Within DFT (PBE), HfO2 in P42/nmc (remark: doubtful) is found to have a min. optical phonon freq. at Γ (imag. as negative) of 42.20 cm-1.